* Tl15Sr16AuBr32Cl16 (Cmm2): HSE06 calculated E$_g$ 4.45 eV
* trigonal K$_2$Y$_4$C$_6$Te$_5$ (P$\bar{3}$m1): r2SCAN+rVV10 E$_{form}$ -0.96 eV per atom
* orthorhombic Co$_2$MoN$_3$ (Imm2), (031) slab: r2SCAN (remark: on the N side of (031), O next to Co, H to N) DFT-r2SCAN energy of side-by-side H$_2$O dissociation products 0.18 eV
* trigonal GdIn$_3$Ga$_8$F$_{36}$ (P321), pair: Ga Gd: a learned potential energy cost of the most favorable two-atom site exchange from a machine learning interatomic potential, in cells relaxed by that potential and not by DFT 0.91 eV, MLIP energy of the most stable alternative ordering relative to the crystal (smallest cells, or any cell if clearly below the crystal, relaxed with the MLIP but not DFT) 20 meV/atom
* cubic Zn$_7$CoSe$_8$ (F$\bar{4}$3m): r2SCAN E$_{form}$ -0.78 eV per atom
* K2Ba3Hf2O5ClF5 (P4mm): r2SCAN+rVV10 E$_{form}$ -3.65 eV per atom
* hexagonal NiPtAl (P$\bar{6}$2m): r2SCAN total magnetic moment per atom 0.00 μB per atom
* cubic TiMo$_2$Al (Fm$\bar{3}$m): r2SCAN calculated E$_g$ 0.00 eV
* pyrochlore Lu$_2$V$_2$O$_7$ (Fd$\bar{3}$m): r2SCAN V/N 11.0 Å³/atom
* Rb2TeO2F4 (I4/mmm): r2SCAN+rVV10 E$_{form}$ -2.28 eV per atom
* BaHgS2 (Pmc21): HSE06 calculated E$_g$ 2.10 eV
* triclinic Ba$_{24}$AuZr$_5$O$_{34}$(O$_2$) (P1): r2SCAN0 (remark: the magnetic order is undecided) total magnetic moment per atom 0.02 μB per atom
* monoclinic MnFeSi$_2$ (P2$_1$), (10$\bar{2}$) slab: r2SCAN work function φ 4.45 eV
* orthorhombic TlCu$_5$S$_3$ (Cmcm): r2SCAN density 6.29 g/cm³, decomposition energy ΔE$_d$ (compound minus competing phases) 18 meV/atom, cohesive energy 3.63 eV per atom
* tetragonal RbSrAuTe (P4/mmm): HSE06 calculated smallest direct band-gap energy E$_g$,dir 2.38 eV
* In4AlN5 (Cm): r2SCAN G-modulus 66 GPa, tensile modulus 173 GPa